Calculated properties

crystal & system & method & ionization potential (same functional as the slab calculation) [eV] & χ (same functional as the slab calculation) [eV] \\
\hline
scheelite-type bismuth(III) arsenate & (101) face & r2SCAN+rVV10 & 6.50 & 2.95 \\